DFT results

Within r²SCAN+rVV10, C₂₆H₂₀N₂O₈ [P1̄] is found to have a C24 of -0.2 GPa, a C25 of 5.7 GPa, a C26 of -2.9 GPa, a C34 of 2.7 GPa, a C35 of 10.4 GPa and a C36 of -1.1 GPa.

Within DFT (r2SCAN), AlMg₁₁Ca [C2/m] is found to have a C11 of 75.0 GPa, a C12 of 20.3 GPa, a C13 of 21.0 GPa, a C22 of 71.7 GPa, a C23 of 26.9 GPa and a C33 of 69.9 GPa.

Within r²SCAN+rVV10, C₁₇H₃₈N₄O₃ [P1] is found to have a C11 of 15.6 GPa, a C12 of 5.9 GPa, a C13 of 6.9 GPa, a C22 of 15.9 GPa, a C23 of 6.6 GPa and a C33 of 19.0 GPa.

Sn₂RuY [Cmcm] was studied in DFT (r2SCAN), where its C44 equals 55.7 GPa, its C55 equals 85.7 GPa and its C66 equals 44.4 GPa.

Within DFT (r2SCAN), A-site-ordered perovskite calcium copper ruthenate is found to have a C11 of 418 GPa, a C12 of 147 GPa and a C44 of 79.9 GPa.

Within DFT (r2SCAN), Ca3CoN3 [Cmcm] is found to have a C44 of 50.9 GPa, a C55 of 30.5 GPa and a C66 of 40.8 GPa.

Within DFT (r2SCAN), InRu₄Y₅ [P4/mmm] is found to have a C11 of 183 GPa, a C12 of 59.4 GPa, a C13 of 68.3 GPa, a C33 of 134 GPa, a C44 of 39.5 GPa and a C66 of 38.5 GPa.

BiTiNbO6 [P1] was studied in DFT (r2SCAN), where its C45 equals -4.3 GPa, its C46 equals 6.2 GPa and its C56 equals -6.7 GPa.

C34H22N6O14Zn4 [P-1] was studied in r²SCAN+rVV10, where its C24 equals -26.3 GPa, its C25 equals -1.2 GPa, its C26 equals -7.3 GPa, its C34 equals -14.9 GPa, its C35 equals -1.1 GPa and its C36 equals 3.9 GPa.

Ga₄AgPt₃Y₂ [P4̄m2] was studied in DFT (r2SCAN), where its C11 equals 153 GPa, its C12 equals 106 GPa, its C13 equals 117 GPa, its C33 equals 174 GPa, its C44 equals 39.2 GPa and its C66 equals 26.2 GPa.

niobium monoboride [Pnma] was studied in DFT (r2SCAN), where its C11 equals 519 GPa, its C12 equals 161 GPa, its C13 equals 141 GPa, its C22 equals 546 GPa, its C23 equals 131 GPa and its C33 equals 526 GPa.

Ga₄Mn₃CaO₁₂ [Im3̄] was studied in r²SCAN+U, where its C11 equals 315 GPa, its C12 equals 152 GPa and its C44 equals 95.2 GPa.